According to r2SCAN+U+rVV10, Nb3MoO8 in Cm, no. 8 has a mean atomic volume of 13.8 Å^3/atom.

At the r2SCAN meta-GGA level, the (100) surface of CaGa2O4 in Fd-3m shows a surface formation energy of 0.72 J/m².

At the r2SCAN+rVV10 level, ordered Ba1.5Ca0.5Zn in P4mm, no. 99 shows a mean atomic volume of 39.1 Å^3/atom.

According to r2SCAN meta-GGA, HfZr4N6 in C2/m has a mean atomic volume of 12.8 Å^3/atom.